First-principles data

Within PBEsol, FeYB [P4/nmm] ((001) plane strained biaxially by +3%) (remark: doubtful) is found to have a magnetic moment of 0.00 μ_B/atom.

L12 Pd3Fe [Pm-3m] (pressure: 2.5 GPa) was studied in HSE06, where its magnetic moment equals 1.14 μ_B/atom. Measurements on Pd3Fe (Cu3Au type, Pm-3m) at ambient pressure find a saturation moment per atom of 1.09 μB (0 K, ordered state).

MnTiHfCa3O9 [P3m1] was studied in PBEsol+SOC, where its magnetic moment equals 0.20 μ_B/atom.

FeSbO4 [I4_1md] ((001) plane strained biaxially by -1.2%) was studied in r2SCAN+rVV10, where its magnetic moment equals 0.00 μ_B/atom.

Li2Cu2CrTe4 [C2/m] was studied in HSE06, where its magnetic moment equals 0.31 μ_B/atom.

Co4Mn3Ge [Cmmm] was studied in r2SCAN, where its magnetic moment equals 1.67 μ_B/atom.

Co3Rh2 [I4/mmm] (pressure: 4 GPa) was studied in PBEsol (remark: doubtful), where its magnetic moment equals 0.99 μ_B/atom.

Within PBEsol, Ni2RhW [P4/mmm] (with the lattice vectors of TaRhNi2) is found to have a magnetic moment of 0.00 μ_B/atom.

Within OFR2, WNb2VSe8 [Pmm2] (remark: doubtful) is found to have a magnetic moment of 0.18 μ_B/atom.

MnP2 [P6/mmm] was studied in r2SCAN+SOC (remark: not the ground state), where its magnetic moment equals 0.01 μ_B/atom.

Pd7V3 [C2/m] (↑↓↑↓ spin stacking of (010) planes) was studied in LDA, where its magnetic moment equals 0.00 μ_B/atom.

YFeCo [Imma] was studied in r2SCAN, where its magnetic moment equals 1.03 μ_B/atom.

Within SOGGA11, GdSbSO2 [Cm] is found to have a magnetic moment of 1.40 μ_B/atom.

Within r2SCAN, Al8Fe4La [I4/mmm] (pressure: 5 GPa) is found to have a magnetic moment of 0.54 μ_B/atom.

Within PBEsol, InAl2Fe9 [P-3m1] is found to have a magnetic moment of 1.72 μ_B/atom.

Within r2SCAN+D3(BJ), 2H-VS2 [P63/mmc] is found to have a magnetic moment of 0.32 μ_B/atom.

Mn2GeSe4 [I-42m] (-1.6% uniaxial strain along [001]) was studied in r2SCAN (remark: doubtful: it relaxed to a cell whose proportions differ from the given one's by over 8%), where its magnetic moment equals 0.00 μ_B/atom.

TiMnFePt [F-43m] (+0.75% biaxial strain in the (001) plane) was studied in PBEsol, where its magnetic moment equals 1.24 μ_B/atom.

B2 CoFe [Pm-3m] (+1.6% uniaxial strain along [001]) was studied in mTASK, where its magnetic moment equals 2.47 μ_B/atom. Measurements on unstrained CoFe (Pm-3m) find a saturation moment per atom of 2.5 μB (0 K).

NiMnS2O8 [P-3m1] was studied in mTASK, where its magnetic moment equals 0.58 μ_B/atom.

Within TPSS, L12 Pd3V (uniaxial strain ε = +4.5% along [001]) is found to have a magnetic moment of 0.32 μ_B/atom.

Within HSE06, H4CrO2I2 [Pmna] (pressure: 2.5 GPa) is found to have a magnetic moment of 0.44 μ_B/atom.

CoHgC4N4Se4 [I-4] was studied in TASK, where its magnetic moment equals 0.21 μ_B/atom.

OsBaSbO6 [P312] was studied in MS2, where its magnetic moment equals 0.33 μ_B/atom.

Within HSE06, Nd2MnIr4As3 [P-4m2] is found to have a magnetic moment of 1.05 μ_B/atom.

Within M06-SX, Y2CoAuO6 [R-3] is found to have a magnetic moment of 0.20 μ_B/atom.

Cr2OTeI2 [Pmmn] (pressure: 1 GPa) was studied in rVV10, where its magnetic moment equals 0.78 μ_B/atom.

Within r2SCAN, MnAu9Ni2 [P4/mmm] is found to have a magnetic moment of 0.37 μ_B/atom.

Within PBEsol, Al2Mn2Si [P-3m1] is found to have a magnetic moment of 0.66 μ_B/atom.

Within SCAN+rVV10, D03 Mn3Si is found to have a magnetic moment of 1.73 μ_B/atom.

Co2TiTa [Pmmm] (ordered, space group Pmmm) was studied in SOGGA, where its magnetic moment equals 0.50 μ_B/atom.

CuTa2O6 [P42/mnm] (-4.5% uniaxial strain along [110]) was studied in PBEsol (remark: doubtful: the cell isn't fully relaxed), where its magnetic moment equals 0.11 μ_B/atom.